DFT results

formula, system, functional, remark, result
interstitial N near the interface of amorphous Al2O3 on amorphous InGa3Zn2O8, "0.7 Å into the amorphous InGa3Zn2O8 from interface 2, bonded to 1 In + 2 O at charge +3, bonded to 1 Ga + 1 O + 2 Zn at charge -1", HSE06, one site in one model; the glass itself may hold the carrier; includes a wider rearrangement of the stack; this method missed its lab check; includes rebonding, "vertical transition level relative to the a-InGa₃Zn₂O₈ valence band maximum, q = +1 → +2 0.38 eV; reorganization energy in the final charge state, q = +1 → +2 1.83 eV; total mass-weighted displacement, +2/+1 6.1 amu^½ Å"
near-interfacial O_i defect in an a-HfO₂/a-InGa₃Zn₂O₈ stack, "0.1 Å into the amorphous HfO2 from interface 2, bonded to 1 Hf + 2 O at charge +2, bonded to 2 Hf + 1 In at charge -2", HSE06, one site in one model; a metastable level; this method missed its lab check; includes rebonding, "vertical transition level relative to the a-InGa₃Zn₂O₈ valence band maximum, q = -1 → 0 0.09 eV; reorganization energy in the final charge state, q = -1 → 0 2.18 eV; total mass-weighted displacement, 0/-1 4.7 amu^½ Å"